First-principles data

r²SCAN predicts that In3Sn4P3Se4 (P1) has a volume of 26.9 Å³/atom.

r2SCAN+rVV10 gives Tl2GeI4 (P-62m) a net moment of 0.00 μB/atom.

r2SCAN+rVV10 gives BeBrCl (Cmmm) (remark: without LO-TO splitting) a top optical phonon of 645 cm-1.

r²SCAN predicts that NbO2F (Cm) has a cohesive energy of 6.29 eV/atom.